Simulation summary

the aqueous species Ga(C$_{4}$H$_{2}$O$_{4}$)(H$_{2}$O)$_{4}$⁺ (octahedral, singlet, ligand bound by 2 carboxyl O; ligand, in any protonation state: maleate) was studied in B3LYP-D4/C-PCM with no outer waters, where its bond distance between the gallium centre and the carboxyl O donor atom equals 1.910 angstrom, its shortest gallium–water bond length equals 2.038 angstrom and its longest Ga–OH2 bond length equals 2.044 angstrom.